Computed values

formula; symmetry; system; theory; calculated band gap [eV]; measured
Se₂Te; #5; -; r2SCAN+rVV10; 0.76; -
PtAgO2; P2/m; -; r2SCAN-L; 0.52; -
BaCd₂; #74; (110) face, film thickness 8.8 Å; DFT (r2SCAN); 0.00; -
BSe; P-3m1; -; HSE06+D3; 2.91; -
AgAuHg2S2; P-1; -; hybrid DFT (HSE06); 1.62; -
Ti₂W₂C₃; #12; -; hybrid DFT (HSE06); 0.00; -
La₃Pd; -; film with its surfaces parallel to the (100) planes, around 7 angstroms thick, outermost lanthanum swapped out for samarium; DFT (PBEsol); 0.00; -
Pt₂NiSi₄; #166; (112̄0) face, film thickness 9.4 Å; HSE12s; 0.00; -
BaYPt2P2; P-3m1; (11-20) surface, 10.3 Å film; HSE12s; 0.00; -
InGaSSe; #10; -; DFT-LDA; 1.20; -
ZrMoSe4; Cm; -; optPBE-vdW; 0.00; -
NiCo₃; #221; -; PBEsol+DMFT; 0.00; -
Ti₃Ta; #44; (100) face, film thickness 4.2 Å; DFT (PBEsol); 0.00; bulk Ti3Ta (phase not stated): band gap = 0 eV (a metal, no gap)
CsZnInP₂; #12; (010) face, film thickness 8.3 Å; r2SCAN+D3(BJ)-ATM; 0.92; -
HfPt4S2Se8; Cm; -; HSE06+D3(BJ); 0.51; -
U₂MoWN₈; #139; -; DFT (r2SCAN); 0.00; -